First-principles data

LC-ωPBE predicts that Cs2ThI4Br2 (C2/m) (remark: doubtful: it includes the strain energy of another functional's geometry) has a Cs2ThI6–Cs2ThBr6 mixing energy (P-3m1 endmembers as reference) of -0.691 meV atom⁻¹.